DFT results

amorphous SiO2 with 4.1×10¹⁴ OH/cm², reaction FC6H4NH2 → C6H5FN* + H* (by N-H scission, opening one of the surface's Si-O bonds), 1.45 nm² periodic slab model | HSE06-D3(BJ)//r²SCAN+rVV10 (remark: r2SCAN+rVV10 missed its lab check on barriers; one patch of a glass that a learned potential made; the slab has a lower form) | activation barrier (from the adsorbed state) 1.93 eV | transition-state energy (relative to the separated reactants) 0.72 eV
bare Si(100) slab with p(2×2) buckled dimer rows, etch step (*Si)2(*SiI)SiI → the surface without it + SiI2(g) (SiI2 leaving, with its neighbour's I; once the site has reacted with 1 I2), in-plane supercell area: 1.18 nm2 | RPBE//r²SCAN+rVV10 (remark: r2SCAN+rVV10 missed its lab check on barriers; for the first to leave a perfect terrace; it's only for a move to another site; the saddle may be that of another motion) | activation barrier 2.64 eV | reverse barrier (from an intermediate) 0.39 eV | overall barrier (largest rise from any state to a later one, desorption included) 4.31 eV